DFT results

Compound  System  Functional  Remark  Energy of mixing from LaTe3 and LuTe3 as such sheets [meV/atom]
LaLu3Te12  freestanding sheet  PBE  doubtful: the cell and its end members may not have kept one structure  7.825
La3LuTe12  freestanding sheet  SevenNet-0 (machine-learned potential)  doubtful: the cell and its end members may not have kept one structure  3.662